Simulation summary

Crystal	Case	Method	Remark	Result
D513 Cu2Al3(11-20) roughened by 0.5 monolayer of its own atoms on random lattice sites	mean of 2 samples, 142 Å² surface cell	LAK + Boltzmann transport	the same calculation in r2SCAN missed its lab check on pure metals; a wider cell would probably scatter more	diffuseness 1 - p of electron scattering (share of drift momentum lost, 0 if specular) 0.728; added resistivity times thickness per surface of a thick film (averaged over current directions) 20.72 μΩ cm nm; added resistivity times thickness per surface of a thick film (current along [0001]) 24.56 μΩ cm nm; added resistivity times thickness per surface of a thick film (current along [1-100]) 16.85 μΩ cm nm
non-crystalline In-Ga oxide of metal composition In:Ga = 1:5	Ga atom (bonded to 4 O; 3.65 Å from the defect) at interstitial H (charge +1; as a hydroxyl; nearest metals Ga at 2.4 Å, Ga at 2.6 Å, In at 2.7 Å, Ga at 2.9 Å and Ga at 3.6 Å)	r²SCAN	such values missed their lab check; a learned potential made the glass	quadrupole coupling C_Q of ⁷¹Ga 17.4 MHz; field-gradient asymmetry η 0.72
TaI2(ads) on TaSi2(10-12) with Si termination	-	RPBE//rev-vdW-DF2	the same calculation in rev-vdW-DF2 missed its lab check; the surface itself rearranges	formation energy (against Ta(s), HI(g) and H2(g)) -2.20 eV
aqueous cleavage of the Ge-Si bond of GeH-Si at a corner of a ten-atom cage cut from silicon and capped with H, as on a (111) face, with Si elsewhere (a cluster model of SiGe) by water	3 further explicit waters, in pure water, direct path with no adduct	ωB97M-V/SMD//B3LYP-D4	this method missed its lab check; the change with temperature is unreliable; ωB97M-V's barriers for Ge and SiGe are far above those from measured etch rates	Gibbs energy barrier at 80 °C (largest rise from the reactants or any minimum reached first) 203.5 kJ/mol; log10 of the Eyring rate per bond in s⁻¹ (80 °C, in pure water) -17.2; Gibbs energy barrier at 160 °C (largest rise from the reactants or any minimum reached first) 215.7 kJ/mol; log10 of the Eyring rate per bond in s⁻¹ (160 °C, in pure water) -13.1
Si–O bond cleavage in Si(OH)2F-OSiH3 (a cluster model of SiO2) by H2PO4⁻ in aqueous solution	3 further explicit waters, etchant at 1 mol/L, associative path	ωB97M-V/SMD//B3LYP-D4	this method missed its lab check	Gibbs energy barrier at 25 °C (largest rise from the reactants or any minimum reached first) 44.4 kJ/mol; log10 of the Eyring rate per bond in s⁻¹ (25 °C, 1 mol/L of etchant) 5.0; log10 of the second-order Eyring rate constant per bond in L mol⁻¹ s⁻¹ (25 °C, dilute limit) 5.0
W(110) with a terrace Cl coverage of 0.9 nm⁻²	etch step *WOCl2 + *Cl → WOCl3(g) (the W is an adatom, and takes Cl from the terrace), 1.13 nm² cell	rev-vdW-DF2//r²SCAN+rVV10	not checked against measurements; the open-shell product is less sure	reaction energy (to the separated products) 5.47 eV; desorption energy of the gaseous product 4.52 eV; desorption energy of the gaseous product (from its lowest adsorbed form found) 4.81 eV
NH2/NH3-terminated AlN(0001), with NH2 on 3/4 and NH3 on 1/4 of the topmost Al atoms	reaction N-H* + MoOCl4 → N-MoCl4(OH)*, 1.00 nm² cell	r²SCAN+rVV10	this method missed its lab check on barriers; an electron probably moves on adsorption; other bonds change too; the adsorbed molecule is an ion; the polar slab has an unscreened field	activation barrier (from the adsorbed state) 1.16 eV
one He atom on free-standing pristine monolayer 1T-PtSe2	-	rev-vdW-DF2 on r²SCAN+rVV10 geometries	r2SCAN+rVV10 missed its lab check on the few such cases measured	adsorption energy (in its physisorption well, negative if bound) -0.013 eV
non-crystalline In-Zn oxide of metal composition In:Zn = 1:1	Zn atom (bonded to 4 O; 3.24 Å from the defect) at an O vacancy (charge +2; the missing O was bonded to 1 In and 3 Zn; nearest metals Zn at 1.9 Å, In at 2.1 Å, Zn at 2.2 Å, Zn at 3.1 Å and Zn at 3.2 Å)	r²SCAN	such values missed their lab check; a learned potential made the glass	quadrupole coupling C_Q of ⁶⁷Zn 24.4 MHz; field-gradient asymmetry η 0.53
gaseous 4-methylamino-3-penten-2-one (Hacnac)	C atom (bonded to 3 H and C; C-C 1.49 Å), isolated molecule	r²SCAN ΔSCF on r²SCAN+rVV10 geometries	-	core-level C 1s binding energy (from the vacuum level, calibrated to one measured line) 291.10 eV; core-level C 1s binding-energy shift (relative to C bonded to 4 H in gaseous CH4) 0.26 eV; initial-state part of the C 1s shift (relative to C bonded to 4 H in gaseous CH4) 0.96 eV; final-state (screening) part of the C 1s shift (relative to C bonded to 4 H in gaseous CH4) -0.70 eV
BH2Cl adsorbed on Mo(110)	-	RPBE//rev-vdW-DF2	the same calculation in rev-vdW-DF2 missed its lab check	adsorption energy (negative if bound) -1.98 eV; formation energy (against BH3(g), HCl(g) and H2(g)) -2.86 eV
gaseous SeOF3	name: trifluorooxoselenium	r²SCAN-D4//ωB97X-D3(BJ)	not checked against measurements	vertical ionization energy 12.05 eV; adiabatic ionization energy 10.42 eV; vertical electron affinity 3.71 eV; anion vertical detachment energy 5.30 eV